{"formula": "pyrite-type SiN₂", "xc": "HSE06", "theoretical energy band gap [eV]": 6.73}
{"formula": "Rh₂GaAs", "sg": "#31", "xc": "r²SCAN", "theoretical energy band gap [eV]": 0.00}
{"formula": "Ru₃Ge₂", "sg": "#213", "xc": "r²SCAN", "theoretical energy band gap [eV]": 0.00}
{"formula": "Y₂Ni₂O₅", "sg": "#63", "xc": "r2SCAN+U", "theoretical energy band gap [eV]": 3.55}